compound	space group	system	functional	volume per atom [Å³/atom]
As₂SeS	P2₁	-	r²SCAN+rVV10	26.2
Ta₂Os	Cmcm	-	DFT-PBE	16.8
Rb₃WO₃F₃	R3	-	r²SCAN+rVV10	18.5
Li2MgCdP2	P-4m2	-	DFT-r2SCAN	18.4
YSiTe	Pnma	-	DFT-r2SCAN	25.4
Hf₂TiN₄	R3m	-	DFT-r2SCAN	12.5
LaLuSe₃	Pnma	non-spin-polarized	r²SCAN+rVV10	27.1
SrAuAs	P63/mmc	-	DFT-r2SCAN	24.8